reaction Ir(MeCp)(chd)* → Ir(cyclo[CH2CHCHCHCHCH])(MeCp)* + H* on Ir(111), chd: 1,3-cyclohexadiene | harmonic transition-state theory on optB88-vdW//rev-vdW-DF2 (remark: the same calculation in rev-vdW-DF2 missed its lab check on barriers; an adsorbate's ring lies on the surface, and has nearly left its metal) | log10 of the backward rate constant in s⁻¹ (300 °C, per site at unit coverages) -12.3